Q: What does DFT (PBEsol) give for the (010) facet of Ge1 Si1 Sn1 (space group Cm, monoclinic) (hydrogen-terminated film, 6.2 Å thick)?
A: The ionisation energy is 4.7 eV.

Task: estimate the r2SCAN meta-GGA result for neutral selenium on the germanium site (Se_Ge) in a sheet of Ge1 Sb2 Se4 (cell size N_atoms = 28) (remark: doubtful).
Answer: electron affinity χ 4.5 eV

Task: estimate the DFT (PBEsol) result for C40 WSi2.
Answer: a 4.576 Å, c-axis length 6.603 Å, density 9.985 g cm⁻³, mean nearest-neighbor separation 2.561 Å and shortest interatomic distance 2.555 Å
Experimentally, WSi2 (P6222) has a = 4.614, c = 6.414 Å (CrSi2 type, hexagonal, 300 K) and a density of 10.12 g/cm³ (CrSi2 type (C40), X-ray density).

Task: estimate the DFT (PBE) result for the (100) facet of Bi1 Br1 I2 Sb2 (space group P21, monoclinic) (8.7 Å thick layer).
Answer: mean nearest-neighbor separation 2.844 Å, separation of the film's two opposite outermost atomic planes 10.51 Å and shortest interatomic distance 2.652 Å

Task: estimate the MACE-MPA-0 (machine-learned potential) result for the (110) facet of ordered Hf0.5Zr0.5O2 (space group I41/a, tetragonal) (3.6 Å thick layer).
Answer: γ_surf 0.8 J m-2

Q: What does revPBE+D3(BJ) give for ordered Ba0.75Sr0.25SiN2 (space group Cm, monoclinic) (remark: doubtful: it includes the strain energy of another functional's geometry)?
A: The energy of mixing ΔE_mix (reference states: BaSiN2 and SrSiN2, both in space group Cmce) is 8.698 meV/atom.

Task: estimate the HSE06 hybrid DFT result for the (11-20) facet of Al1 As3 Ga2 (space group P3m1, trigonal) (10.1 Å thick layer).
Answer: ionisation energy 5.5 eV

Task: estimate the PBE+D3(BJ) result for a free-standing 2D crystal of Se4 Sn1 Ta1 (space group P2/m, monoclinic) (N = 3 layers).
Answer: average DOS within approximately ±0.2 eV of the Fermi level 0.406 states/eV per atom